Computed values

Formula; Space group; Case; Theory; Remark; Result
8H-silicon carbide; -; O substituting for C (site 3 of 4), dopant: O, 12.5%; r2SCAN; -; "lattice parameter a 3.113 Å; length of lattice vector c 19.80 Å; average of the 4 shortest interatomic distances from the doping site 1.858 Å; relative change in mean atomic volume 0.527 %"
Ba2CoB2O6; C2/m; (010) surface, 7.9 Å film; HSE06; not the ground state; surface energy σ 0.8 J m⁻²
Mg2MnO3; Immm; Au substituting for Mn, 1 in 6; DD-r²SCANH; -; "calculated width of the largest electronic gap close to E_F 2.319 eV; calculated energy separation between the highest filled and lowest empty states 2.319 eV; net spin magnetization integrated over the cell 4 Bohr magnetons; largest on-site spin moment 4.419 Bohr magnetons"
IrO2 (iridium oxide); Pa-3; N substituting for O, sublattice concentration 1/16; HSE06; -; substitutional energy 1.9 eV
Ge4Ni3PtRu3; P3m1; neutral vacancy on the Ge sublattice (8-fold site), cell size N_atoms = 33; HSE06; -; DOS near E_F (about ±0.4 eV) 0.492 states/eV per atom
AlO4Sr2 (001); I4/mmm; film thickness 12.4 Å; PBEsol; -; DOS near E_F (about ±0.2 eV) 1.089 states/eV per atom
Ag2AuGaLa4; R-3m; -; PET-OMAD-S (machine-learned potential); without LO-TO splitting; highest optical phonon frequency at Γ 115 cm^-1
AgScTe2 (11-20); R3m; film thickness 8.4 Å; HSE06; -; "average nearest-neighbor distance 2.782 Å; geometric slab thickness excluding atomic radii 6.974 Å; smallest interatomic separation 2.751 Å"